DFT results

monoclinic Al4Ag3 in C2/m, No. 12, (100) slab, 17.2 Å thick layer
functional: MACE-MPA-0 (machine-learned potential)
specific surface energy: 0.83 J/m^2

monoclinic MoSi3C4 in Cm, No. 8, V_{Si}⁰ center (site 3 of 6), 32-atom supercell
functional: GFN1-xTB (tight binding)
density of states within about 0.4 eV of the Fermi energy: 0.365 states/eV per atom

rhombohedral elemental antimony, B_{i}⁰ center, 32-atom supercell, referenced to the pure elements
functional: SevenNet-l3i5 (machine-learned potential)
energy of formation: 2.53 eV

cubic hafnium orthosilicate in F-43m, No. 216, Al_{Si} center, site fraction 1/4
functional: TPSS
net spin magnetic moment per cell: 1 Bohr magnetons
largest atomic spin magnetic moment: 0.125 Bohr magnetons